DFT results

When Y2LuZn6Al6 in Fmmm is calculated with PET-OMat-S (machine-learned potential), the volume is 18.4 Å³/atom.

We ran HSE06+D3(BJ) on C10H12P2O8S2 in No. 2 and found that its volume is 11.3 Å³/atom.

We ran r²SCAN+rVV10 on TlCrF6 in No. 148 and found that its volume is 12.9 Å³/atom.

We ran PBEsol on Co8Fe4Si3Ge in Pm-3m and found that its volume is 10.8 Å³/atom.